DFT results

ordered In$_{0.25}$Ga$_{0.75}$P [#115]; HSE06; calculated energy band gap: 2.22 eV
MgZn$_{2}$ [#15], (001) biaxial strain, ε$_{∥}$ = +1.5%, ε$_{⊥}$ = 0; r²SCAN; calculated energy band gap: 0.00 eV [experiment: unstrained MgZn2 (phase not stated): band gap = 0 eV (metallic, no gap)]
silicon tetrafluoride [#15]; GW (G0W0@r2SCAN); calculated energy band gap: 13.15 eV
Pd$_{3}$Pt$_{3}$Ge$_{8}$ [#10], 100% unlike-species pairs, P2/m ordering; PBEsol+DMFT; calculated energy band gap: 0.00 eV